Calculated properties

With r²SCAN+U, we obtain for CuF7FeRa (C2) a V/N of 14 Å^3/atom.
With r²SCAN, we obtain for Au2CsH6K3 (P-3m1) a V/N of 24 Å^3/atom.
Calculations on SrLaON (Pmma) with r²SCAN yield a V/N of 21 Å^3/atom.
Calculations on CsHgRhCl6 (P312) with r²SCAN+rVV10 yield a V/N of 32 Å^3/atom.